Calculated properties

Within BLYP, NaAgF2 in P4/mmm, no. 123 is found to have a volume per atom of 15.4 Å³/atom.

Within vdW-DF2, Cd2HgTe3 in I-4m2 is found to have a volume per atom of 39.8 Å³/atom.